r2SCAN meta-GGA gives VTc₂O₉ in Cmc2₁ a site-averaged V spin moment (incl. induced contributions) of 0.84 μB.

r2SCAN meta-GGA predicts that YScAgIn in F4̄3m has a second-order elastic constant C11 of 105 GPa, a second-order elastic constant C12 of 58.2 GPa and a second-order elastic constant C44 of 42.0 GPa.